With r²SCAN+rVV10 + harmonic transition-state theory on rescaled rev-vdW-DF2 geometries and vibrations, we obtain for outward diffusion of H at the stepped Rh(211) surface (the most weakly bound atom of an adsorbed layer of 9.9 H atoms/nm² (7 per cell), with the others left on the surface, from its most stable site up to 2.15 Å deep to that on the surface, no tunneling) (remark: not checked against measurements; the slab may have a lower magnetic state; the saddle leads to a state with another adatom moved) a log₁₀ rate constant (s⁻¹) at 200 °C of 10.5, a log₁₀ rate constant (s⁻¹) at 300 °C of 10.9 and a log₁₀ rate constant (s⁻¹) at 400 °C of 11.2. Calculations on diffusion of subsurface F toward the Mo(111) surface (F areal density 1.9 nm⁻², from the energetically preferred site 2.15–4.3 Å below the surface to that in the top 2.15 Å) with r²SCAN+rVV10 + harmonic transition-state theory on rescaled rev-vdW-DF2 geometries and vibrations (remark: not checked against measurements) yield a log₁₀ rate constant (s⁻¹) at 200 °C of 9.1, a log₁₀ rate constant (s⁻¹) at 300 °C of 9.8 and a log₁₀ rate constant (s⁻¹) at 400 °C of 10.3. Calculations on C diffusion in Ru toward the stepped (10-15) surface (C areal density 1.0 nm⁻², from the energetically preferred site 2.15–4.3 Å below the surface to that in the top 2.15 Å) with r²SCAN+rVV10 + harmonic transition-state theory on rescaled rev-vdW-DF2 geometries and vibrations (remark: the same calculation in rev-vdW-DF2 missed its lab check) yield a log₁₀ rate constant (s⁻¹) at 200 °C of -4.0, a log₁₀ rate constant (s⁻¹) at 300 °C of -1.1 and a log₁₀ rate constant (s⁻¹) at 400 °C of 1.0. With RPBE + harmonic transition-state theory on rescaled rev-vdW-DF2 geometries and vibrations, we obtain for outward diffusion of F at the Si-terminated C49-TiSi2(021) surface (axes a < c < b, 1.2 F atoms/nm², from its most stable site up to 2.37 Å deep to that on the surface) (remark: not checked against measurements; the real surface would probably be partly covered by its own adatoms; a host atom moved far off its site; metastable, as a structure with a displaced host atom lies lower) a log₁₀ rate constant (s⁻¹) at 200 °C of 10.5, a log₁₀ rate constant (s⁻¹) at 300 °C of 10.9 and a log₁₀ rate constant (s⁻¹) at 400 °C of 11.2.